- adlayer of MeCp on Si-terminated HfSi(210) (axes b < c < a), in-plane cell area 2.14 nm²: r2SCAN+rVV10//rev-vdW-DF2 (remark: not checked against measurements; a forced packing, past saturation) average formation energy per adsorbate at a coverage of 4.2 nm⁻², relative to gas-phase CH₄ and H₂ 6.78 eV